Simulation summary

compound	system	method	remark	Q<sub>Bader</sub> of Al (ground state) [e]	net Bader charge of the core-ionized aluminum atom, core-hole charge included [e]
amorphous Al<sub>2</sub>O<sub>3</sub> surface at a coverage of 7.2 OH per nm²	surface Al atom (bonded to 5 O, and to O of the adsorbate; 2.0 Å below the adsorbate-free surface's top heavy atom) beside intact adsorbed BuOH, adsorption density 0.90 nm⁻²	r2SCAN on r2SCAN+rVV10 geometries	one small patch, and a learned potential made the glass; the surface is metastable, as it has a lower form	2.52	2.97